GGA-PBE gives cubic spinel zinc indate (-0.5% (001) biaxial strain) an E(ε) − E(0) of 0.472 meV per atom and a mean in-plane stress σ_∥ (positive = tensile) of -0.943 GPa.
GGA-PBE predicts that CdIn₂ (Fm3̄m) has an intraband plasma frequency ω_p (isotropic average) of 7.274 eV, a direction-averaged resistivity scaling figure of merit (ρ_0λ) of 11.02 10⁻¹⁶ Ω m², a polycrystalline Poisson's ratio ν (Hill average) of 0.427, a speed of sound (longitudinal, polycrystalline) of 2.400 km/s, a polycrystalline transverse sound velocity of 0.854 km/s and a Θ_D (elastic) of 94.42 K.
PET-OMAD-S (machine-learned potential) gives AsCd₂H (P4/mmm) an average volume per atom of 17.8 Å³ per atom.
GW (G₀W₀@PBE) gives caesium lead chloride (R3m) (-0.5% (0001) biaxial strain) a theoretical smallest direct gap of 3.172 eV.